Computed values

DD-r²SCAN + one-dimensional multiphonon theory with HSE06 coupling run on wurtzite GaN, calcium replacing gallium next to cadmium replacing gallium (CaGa–CdGa), μ_tot(q = 0) = 0 μB, μ_tot(q = -1) = 1 μB (remark: the spin is unsure; may be a broken-symmetry spin state; from an extrapolated curve; near or past the s-wave limit, so it only shows fast capture; such values missed their lab check badly, and real capture can be far faster) finished: hole capture cross-section σp at 300 K via direct multiphonon emission, defect charge q = -1 before capture = 3.8e-13 cm²